DFT results

compound, space group, system, functional, remark, result
Y6CoCu5, Immm, "(001) surface, 21.6 Å film", DFT-r2SCAN, -, theoretical band gap 0.0 eV
CaCuO2, P4/mmm, "Zr substituting for Ca, 1 in 8", DFT-HSE06, -, DOS within ~0.4 eV of EF 0.130 states/eV per atom
NiV2O6, Amm2, -, SevenNet-0 (machine-learned potential), without LO-TO splitting, highest optical phonon frequency at Γ 1004 cm-1
LaIr2B2C, I4/mmm, -, DFT-r2SCAN, -, unit cell dimension a 3.875 Å; c lattice constant 10.49 Å; mass per unit volume 11.74 g/cc; mean nearest-neighbour (NN) spacing 1.958 Å; min. internuclear distance 1.516 Å